DFT results

* Sc3ZnGa2 in P-3m1, No. 164, (01-13) facet: r2SCAN E_surf 1.41 J/m2
* LaAl2Ge2 in P-3m1, No. 164, (10-13) facet: r2SCAN+rVV10 E_surf 0.94 J/m2
* Ir3InGa2 in P4/mmm, No. 123, (103) facet: r2SCAN E_surf 1.37 J/m2
* CsK2 in P63/mmc, (11-23) surface: r2SCAN+rVV10 E_surf 0.13 J/m2
* Cu2HgGeTe3Se in Cm, No. 8, (20-1) facet: r2SCAN+rVV10 E_surf 0.49 J/m2
* TbNi2P2 in I4/mmm, No. 139, (102) facet, no spin: r2SCAN E_surf 1.29 J/m2
* CdZr3N2 in P6_3/mmc, No. 194, (0001) facet: r2SCAN E_surf 1.56 J/m2
* TiGeSi in Cmcm, (111) surface: r2SCAN E_surf 1.27 J/m2
* Sc2Al3 in Fdd2, No. 43, (311) facet: r2SCAN+rVV10 E_surf 1.66 J/m2
* Hg3InI4 in Cmcm, No. 63, (021) facet: r2SCAN+rVV10 E_surf 0.24 J/m2
* MgCd7In16Br32 in C2/m, (021) surface: r2SCAN E_surf 0.13 J/m2
* Ba3SbN in Pnma, No. 62, (120) facet: r2SCAN E_surf 0.49 J/m2